Simulation summary

Formula	Space group	Method	Magnetic moment [μB/atom]
CN2Th9	I4/mmm	GGA-PBE	0.00